Cu (111), bare, inhibitor layer of diethyl sulfide (bound by Et2S → C4H9S* + ½ H2), in-plane cell area 1.48 nm² | r²SCAN+rVV10 (remark: this method missed its lab check on layers' densities and losses; the full layer is unfavourable at 200 °C and 100 Pa) | reaction energy per added molecule (from 2 to 2.7 per nm²): -0.17 eV | reaction energy per added molecule (from 2.7 to 3.4 per nm²): 0.41 eV
bare (110)-oriented tungsten surface, ordered monolayer of the phosphonic acid C11H25O3P (R-PO(OH)2 → RPO3H* + ½ H2, R = undecyl) | optB88-vdW on rev-vdW-DF2 geometries (remark: not checked against measurements; a small difference, which magnifies errors) | reaction energy per added molecule (on going from 3.54 to 4.04 per nm², negative if favourable): -4.2 eV | reaction energy per added molecule (on going from 4.04 to 4.72 per nm², negative if favourable): -5.0 eV